Computed values

Q: What does r²SCAN+rVV10 give for Sr+W co-substituted ZrO2 with the tetragonal P42/nmc structure (cation-site fractions: 3.12% Sr, 3.12% W) (stress-free, one quasi-random Zr30SrWO64 cell) (remark: not checked against measurements)?
A: The shortest edge of the pseudocubic cell is 5.096 Å, the middle edge of the pseudocubic cell is 5.105 Å and the longest edge of the pseudocubic cell is 5.227 Å.